{"compound": "additional ruthenium atom in the amorphous As2Se3 matrix", "system": "averaged over the lowest-energy site in each cell", "method": "r2SCAN", "remark": "not checked against measurements; a learned potential made the glass; the guest binds to a flaw of the glass in some cells", "transition level ε(2+/+) measured from the VBM [eV]": 0.17, "transition level ε(+/0) measured from the VBM [eV]": 0.32, "transition level ε(0/-) measured from the VBM [eV]": 0.84}
{"compound": "step Al(C2H5)3I* + ZrI3* → Al(C2H5)2I* + Zr(C2H5)I3* on ZrAl3(110) (D0_23 structure, Al-terminated)", "method": "harmonic transition-state theory on optB88-vdW//rev-vdW-DF2", "remark": "the same calculation in rev-vdW-DF2 missed its lab check on barriers; a reactant or product has no intact minimum", "log10(kf/s⁻¹) at 200 °C, per site at unit coverages": 5.6, "log10(kf/s⁻¹) at 300 °C, per site at unit coverages": 6.6, "log10(kf/s⁻¹) at 400 °C, per site at unit coverages": 7.3}
{"compound": "amorphous In-Ga-Zn oxide (In:Ga:Zn = 2:1:1)", "system": "In atom (bonded to 5 O; to 6 O without the defect; 3.19 Å from the defect) at interstitial H (charge +1; as a hydroxyl; nearest metals Zn at 2.6 Å, In at 2.7 Å, In at 3.0 Å, In at 3.0 Å and In at 3.0 Å)", "method": "r2SCAN", "remark": "not checked against measurements; a learned potential made the glass; includes a lasting rearrangement of the glass; without the cell's charged background, about 0.2 eV higher per unit of positive charge; with the core hole its sign may differ", "ΔEB(In 1s, initial state) with respect to the pristine-film In average [eV]": 0.67, "initial-state indium 1s core-electron binding energy minus that of the same atom without the defect [eV]": 0.17}
{"compound": "zinc blende GaAs", "space_group": "F-43m", "system": "Ta atom occupying a Ga lattice site, charge 0, spin 1, about Td symmetry, nucleus: As with 3 Ga at 2.46 Å and 1 Ta at 2.52 Å, 2.52 Å from the atom with the most spin, mean of 4 alike", "method": "PBEsol on HSE06 geometries", "⁷⁵As nuclear quadrupole coupling constant [MHz]": -84.7, "∫(ρ↑ − ρ↓) dV over the atom's Voronoi cell [electrons]": 0.039}
{"compound": "gas-phase dissociative electron attachment e⁻ + PtCl2(tmeda) → PtCl(tmeda)⁻ (rearranged) + Cl", "system": "tmeda: tetramethylethylenediamine", "method": "B2GP-PLYP-D3(BJ)//ωB97X-D3(BJ)", "remark": "not checked against measurements", "0 K thermochemical limit for the reaction [eV]": 2.94}
{"compound": "low-cristobalite SiO2(101) carrying 4.9 single silanol (≡Si–OH) sites per nm²", "system": "etch step (*NH)SiF2(CH3) + HCl(g) → *NH2 + SiClF2(CH3)(g) (HCl breaking the last Si-N back bond), A_cell = 1.63 nm²", "method": "HSE06-D3(BJ)//r²SCAN+rVV10", "remark": "the saddle covers only a later part of the step", "calculated gap between the highest occupied and lowest unoccupied levels of the thin slab at the TS, including surface states [eV]": 6.46}
{"compound": "reaction TiCpCl2* → TiCl2* + (Cp)* on Si/Ti-terminated C54-TiSi2(131) (axes a < b < c)", "method": "rev-vdW-DF2", "remark": "the barrier may be too low, as DFT didn't follow the whole path; a much lower path may exist; DFT didn't follow the whole path", "Ti–C distance in the transition state, breaking bond [Å]": 3.28, "TS imaginary mode frequency with a frozen slab (absolute value) [cm⁻¹]": 26, "total net Bader charge of the adsorbed species in the TS geometry [e]": -0.45, "zero-point vibrational energy correction to the forward reaction barrier [eV]": -0.05}
{"compound": "missing O atom with H added, near the boundary of amorphous HfO2 on amorphous SiO2", "system": "within non-crystalline HfO2, 2.7 Å from interface no. 1", "method": "r2SCAN", "remark": "one site in one model; not checked against measurements", "energy released on binding a free H atom, with the defect in charge state +1 both before and after [eV]": 3.63, "energy released on binding a free H atom, with the defect in charge state 0 both before and after [eV]": 2.99}
{"compound": "β-Si3N4(0001) (OH: 6.0 nm⁻², NH: 6.0 nm⁻²)", "system": "etch step (*N)2(*NH)Si(OH) + HF(g) → (*N)2(*NH)SiF + H2O(g) (HF replacing OH), A_cell = 1.50 nm²", "method": "r²SCAN+rVV10", "remark": "the surface is metastable, as it has a lower form", "shift in the out-of-plane dipole per cell relative to the pre-step surface (positive toward vacuum, after reaction and loss of any volatile product) [e Å]": 0.04}
{"compound": "intermediate of the gas-phase ligand exchange ScCp2Cl + AlH3 → ScHCpCl + AlH2Cp", "system": "singlet, with both the reactant and the product bonds", "method": "PBE0-D3(BJ)//ωB97X-D3(BJ)", "remark": "not checked against measurements", "relative enthalpy at 298 K (vs. separated reactants) [kJ mol⁻¹]": -84.1}
{"compound": "Al4Sb3As", "space_group": "P-43m", "system": "Zr atom occupying an Al lattice site, ordered alloy", "method": "DD-RSH-CAM", "remark": "spin-orbit coupling matters here, and is left out; less sure for a partly filled d or f shell; this method missed its lab check", "transition level ε(+/0) measured from the VBM [eV]": 0.88, "transition level ε(+/0) measured down from the CBM [eV]": 0.59}
{"compound": "amorphous In-Ga-O with In:Ga = 3:1", "system": "O atom (of a hydroxyl; neighbours In at 2.14 Å (which has 6 O), In at 2.24 Å (6 O); H at 0.982 Å; 0.98 Å from the defect) at interstitial H (charge -1; as a hydroxyl; nearest metals In at 2.6 Å, In at 2.6 Å, In at 2.7 Å, In at 2.7 Å and In at 3.1 Å)", "method": "HSE06 on r²SCAN geometries", "remark": "such values missed their lab check; a learned potential made the glass; metals trap two of the electrons, and in HSE06 such forms are almost never as stable as charge +1; includes a lasting rearrangement of the glass", "¹⁷O C_Q [MHz]": 6.11, "ηQ": 0.66}
{"compound": "cubic InP", "space_group": "F-43m", "system": "Pt atom occupying an In lattice site, charge +1, spin 1, about Cs symmetry, nucleus: Pt with 4 P at 2.32 to 2.36 Å, part of the defect and with the most spin", "method": "r²SCAN on HSE06 geometries", "remark": "transition-metal guests' couplings missed their lab check; the ground state is unsure; the orbital term is left out, and may be large; in a test radical the isotropic part was over 25% off the all-electron value", "axial hyperfine parameter b for platinum-195 (defined by A∥ = a + 2b) [MHz]": -83.4}
{"compound": "HfN", "space_group": "Fm-3m", "system": "freestanding 1.8-nm-thick (100)-oriented thin film, number of atomic layers N = 8", "method": "RPBE on rescaled r²SCAN geometries", "density of states at the Fermi level [states/(eV atom)]": 0.293}
{"compound": "bare Pt(111) surface", "system": "ordered monolayer of the phosphonic acid C12H11O3P (R-PO(OH)2 → RPO3H* + ½ H2, R = biphenyl-4-yl)", "method": "BEEF-vdW on rev-vdW-DF2 geometries", "remark": "this kind of calculation missed its lab check; at one density or more, includes a rearrangement of the surface", "most favourable monolayer density in terms of energy per molecule (of 3.75, 4.28 and 5) [molecules/nm²]": 3.75}
{"compound": "hydroxylated (-111) face of monoclinic-phase HfO2 with singly coordinated OH at 2.3 nm⁻² and bridging OH at 2.3 nm⁻²", "system": "band of the symmetric Mo-O stretch of O bonded to Hf and Mo (one mode per cell) at the reacting site after the step O-H* + MoO2Cl2 → O-MoO2Cl* + HCl, 1.3 nm² per periodic cell", "method": "rev-vdW-DF2", "remark": "such values missed their lab check in r2SCAN+rVV10; the product may have lower forms", "harmonic frequency [cm⁻¹]": 851}